First-principles data

Within r2SCAN, from the Fermi surface, Pr4OsTl (space group F-43m) is found to have a direction-averaged plasma frequency of 1.72 eV.
Within r2SCAN, from the Fermi surface, monoclinic In₈O₁₅Sn₂ (space group C2/c) is found to have a direction-averaged plasma frequency of 3.18 eV.
ThBiSb (space group I4/mmm) was studied in r2SCAN+rVV10, from the Fermi surface, where its direction-averaged plasma frequency equals 4.45 eV.
Within r2SCAN, from the Fermi surface, cubic LiN₄Ti₃ (space group Pm3̄m) is found to have a direction-averaged plasma frequency of 4.77 eV.
Within r2SCAN, from the Fermi surface, Lu3ZrN4 (space group P63/mmc) is found to have a direction-averaged plasma frequency of 0.45 eV.
Within r2SCAN, from the Fermi surface, hexagonal Hf₂SiV₃ (space group P6₃/mmc) is found to have a direction-averaged plasma frequency of 1.61 eV.
tetragonal Ba₃KNb₂O₁₂Ti₂ (space group P4̄m2) was studied in r2SCAN, from the Fermi surface, where its direction-averaged plasma frequency equals 2.57 eV.
Within r2SCAN+rVV10, from the Fermi surface, tetragonal Sb₅SnTe₄ (space group I4/mmm) is found to have a direction-averaged plasma frequency of 7.03 eV.
AlB2 (space group P6/mmm) was studied in r2SCAN, from the Fermi surface, where its direction-averaged plasma frequency equals 9.17 eV.
Within r2SCAN, from the Fermi surface, rhombohedral Ag₃Al₃Zn₅ (space group R3m) is found to have a direction-averaged plasma frequency of 5.77 eV.
Within r2SCAN, from the Fermi surface, cubic AlFe₅S₈ (space group F4̄3m) is found to have a direction-averaged plasma frequency of 1.30 eV.
Within r2SCAN+rVV10, from the Fermi surface, tetragonal Ag₃Au₂ (space group I4/mmm) is found to have a direction-averaged plasma frequency of 8.39 eV.
orthorhombic Ag₃Ge (space group Pmmn) was studied in r2SCAN, from the Fermi surface, where its direction-averaged plasma frequency equals 5.97 eV.
tetragonal Nb₂S (space group P4/mmm) was studied in r2SCAN, from the Fermi surface, where its direction-averaged plasma frequency equals 3.45 eV.
hexagonal AlB₄Be (space group P6/mmm) was studied in r2SCAN, from the Fermi surface, where its direction-averaged plasma frequency equals 8.43 eV.
Within r2SCAN, from the Fermi surface, tetragonal B₂Ta₂W (space group P4/mbm) is found to have a direction-averaged plasma frequency of 3.27 eV.
Within r2SCAN, from the Fermi surface, hexagonal Pt₃Ti₅ (space group P6₃/mcm) is found to have a direction-averaged plasma frequency of 1.84 eV.
LiAg2Sb (space group I4/mmm) was studied in r2SCAN, from the Fermi surface, where its direction-averaged plasma frequency equals 3.99 eV.
SnSb4As3 (space group Pm) was studied in r2SCAN, from the Fermi surface, where its direction-averaged plasma frequency equals 3.43 eV.
Within r2SCAN, from the Fermi surface, RbBiO3 (space group Pm-3m) is found to have a direction-averaged plasma frequency of 2.52 eV.
Within r2SCAN+rVV10, from the Fermi surface, trigonal Ba₂PdRb₆ (space group P3̄m1) is found to have a direction-averaged plasma frequency of 3.20 eV.
orthorhombic Ag₂AuGe (space group Pmm2) was studied in r2SCAN, from the Fermi surface, where its direction-averaged plasma frequency equals 6.87 eV.
Within r2SCAN, from the Fermi surface, orthorhombic GaNi₂Sc₇ (space group Pmmn) is found to have a direction-averaged plasma frequency of 0.96 eV.
Within r2SCAN+rVV10, from the Fermi surface, monoclinic Po₂Te₃ (space group C2/m) is found to have a direction-averaged plasma frequency of 6.63 eV.
NaCl-type thulium monosulfide was studied in r2SCAN, from the Fermi surface, where its direction-averaged plasma frequency equals 7.33 eV.
cubic CdF₆HgRb (space group F4̄3m) was studied in r2SCAN, from the Fermi surface, where its direction-averaged plasma frequency equals 2.70 eV.
Within r2SCAN, from the Fermi surface, ScCoSb (space group F-43m) is found to have a direction-averaged plasma frequency of 3.05 eV.
Within r2SCAN, from the Fermi surface, rocksalt yttrium monosulfide (space group Fm3̄m) is found to have a direction-averaged plasma frequency of 6.93 eV.
GeTe3 (space group P4/mmm) was studied in r2SCAN+rVV10, from the Fermi surface, where its direction-averaged plasma frequency equals 8.02 eV.
Within r2SCAN, from the Fermi surface, GaAl2C (space group P63/mmc) is found to have a direction-averaged plasma frequency of 5.64 eV.
W3MoC3 (space group P63mc) was studied in r2SCAN, from the Fermi surface, where its direction-averaged plasma frequency equals 3.23 eV.
Within r2SCAN, from the Fermi surface, hexagonal Ta₃Te₄ (space group P6₃/m) is found to have a direction-averaged plasma frequency of 1.95 eV.